{"compound": "AlY3C(110) surface", "space_group": "Pm-3m, no. 221", "system": "outermost layer a half layer of Y, subsurface YAlC", "method": "DFT (r2SCAN)", "E_vac − E_F [eV]": 2.30}
{"compound": "Li4InAsO6", "space_group": "C2", "system": "O vacancy, site 4c at 0.22 0.15 0.28, in the growth that favours it most", "method": "r2SCAN with HSE06 band edges", "remark": "further charges may be stable", "E_form (E_F at midgap) [eV]": 0.81}